At the GAM level, the neutral I vacancy in a sheet of UNI (24-atom supercell) (remark: doubtful) shows an electron work function of 4.00 eV.

At the PBEsol level, orthorhombic Pd3Se(100) surface (space group Cmcm, #63) (11.5 Å thick) shows an electron work function of 4.37 eV.

According to HSE06, a slab cut parallel to the (101) plane of Ag2AuMg3 (≈9-Å-thick layer, film plane {310} in the underlying cubic frame) has an electron work function of 3.58 eV.

At the r2SCAN level, the (100) surface of ZrTiSi (space group P4/nmm) (5.6 Å film) shows an electron work function of 3.78 eV.

At the r2SCAN level, rhombohedral ZnCa(11-20) surface (space group R-3m, #166) (6.5 Å thick) shows an electron work function of 3.22 eV.

At the TM level, monoclinic Ti6C3O2(110) surface (space group C2/m, #12) (4.3 Å thick) shows an electron work function of 3.38 eV.

At the PBEsol level, tetragonal Ag8Sb(100) surface (space group I4/mmm, #139) (4.3 Å thick) shows an electron work function of 4.22 eV.

According to HSE06, a slab cut parallel to the (11-20) plane of Al2PtCa (with a thickness of about 9 Å, orientation given in the ordered crystal's own axes) has an electron work function of 3.90 eV.

According to r2SCAN+SOC, tetragonal AgPd4Ca5(110) surface (space group P4/mmm, #123) (7.4 Å thick) has an electron work function of 3.19 eV.

At the r2SCAN level, tetragonal NiLaCa2(110) surface (space group P4mm, #99) (7.5 Å thick) shows an electron work function of 2.88 eV.

According to r2SCAN+rVV10, rhombohedral ZnCuRh2Sc4(10-10) surface (space group R-3m, #166) (5.3 Å thick) has an electron work function of 3.48 eV.

At the HSE06 level, the (110) surface of AgCu5 (space group Amm2) (5.5 Å film) shows an electron work function of 4.29 eV.

At the rev-vdW-DF2 level, orthorhombic SnRh6Mg5(010) surface (space group Cmmm, #65) (19.7 Å thick) shows an electron work function of 4.48 eV.

At the PBEsol level, a sheet of Zr3S2Se3Te shows an electron work function of 5.22 eV.

At the TASK level, half-Heusler PbPtHf(110) surface (11.3 Å thick) shows an electron work function of 3.65 eV.

According to PBEsol, monoclinic Nb2Zr3N5(100) surface (space group C2/m, #12) (9.2 Å thick) has an electron work function of 4.41 eV.

According to MS-B86bl, hexagonal AlZn3Sc2(10-10) surface (space group P6_3/mmc, #194) (9.1 Å thick) has an electron work function of 3.31 eV.

According to optB88-vdW, tetragonal Ta2NbV2C5(110) surface (space group I4/mmm, #139) (4.3 Å thick) has an electron work function of 3.63 eV.

According to PBEsol, tetragonal RhLaP(110) surface (space group I4_1md, #109) (4.3 Å thick) has an electron work function of 2.99 eV.

At the r2SCAN+SOC level, the (010) surface of HfSb2 (space group Pnnm) (18.7 Å film) shows an electron work function of 4.92 eV.

At the r2SCAN level, rhombohedral TaYN2(10-10) surface (space group R-3m, #166) (5.6 Å thick) shows an electron work function of 3.57 eV.

According to PBEsol, rhombohedral SnGe8C(11-20) surface (space group R3m, #160) (5.9 Å thick) has an electron work function of 4.37 eV.

According to BLYP, a slab cut parallel to the (100) plane of Sn3IrLa (approximately 10 Å thick, indexed in the ordered unit cell, with Ge on the outermost Sn sites) has an electron work function of 3.45 eV.

According to r2SCAN, tetragonal Al8Ru(001) surface (space group I4/mmm, #139) (7.8 Å thick) has an electron work function of 4.46 eV.

According to PBEsol, tetragonal AlPd2Zr3(110) surface (space group P4/mmm, #123) (8.5 Å thick) has an electron work function of 3.88 eV.

According to LDA, hexagonal Ni3Ti3GeSi2(10-10) surface (space group P-62m, #189) (5.3 Å thick) has an electron work function of 3.66 eV.

According to PBEsol, a slab cut parallel to the (001) plane of Al2Cu3Au2 (with a thickness of about 13 Å, orientation given in the ordered crystal's own axes) has an electron work function of 4.32 eV.

At the r2SCAN level, monoclinic Ni6Pd2Fe(010) surface (space group C2/m, #12) (7.1 Å thick) shows an electron work function of 4.76 eV.

According to PBEsol, cubic GaCoMnNb(110) surface (space group F-43m, #216) (8.3 Å thick) has an electron work function of 4.63 eV.

According to PBEsol, a (100) film of CaRuP (about 12 Å thick (on the ordered crystal's own axes), with Sr for the outermost Ca) has an electron work function of 2.83 eV.

At the r2SCAN+SOC level, orthorhombic MoUC2(001) surface (space group Pnma, #62) (11.0 Å thick) shows an electron work function of 4.81 eV.

According to SOGGA, hexagonal Cu2MgBa(11-20) surface (space group P6_3/mmc, #194) (9.0 Å thick) has an electron work function of 2.86 eV.